Pd2ZrTe4 in Cmcm by r2SCAN → quadrupole coupling size (Zr) 25.8 MHz, highest NQR line (Zr) 7.46 MHz
Cs2LiWF6 in Pmmn by r2SCAN+U → quadrupole coupling size (Li) 0.153 MHz, highest NQR line (Li) 0.082 MHz, field gradient Vzz (W) 2.84 ×10²¹ V/m², field gradient's asymmetry (W) 0.22